First-principles data

We ran r²SCAN on an In atom (neighbours O at 2.01, 2.10 and 2.15 Å; H at 1.78 Å; nearest metal Ga at 3.17 Å; 1.78 Å from the defect) at an O vacancy holding two H (charge 0; as two H on metals; the missing O was bonded to 3 In and 1 Zn; nearest metals In at 2.1 Å, In at 2.3 Å, Zn at 2.3 Å, In at 2.4 Å and Zn at 2.9 Å) in amorphous form of InGaZnO4 (remark: such values missed their lab check, which had only other elements; a learned potential made the glass; includes a lasting rearrangement of the glass) and found that its C_Q (e²qQ/h) of ¹¹⁵In is -316 MHz and its η (EFG) is 0.47.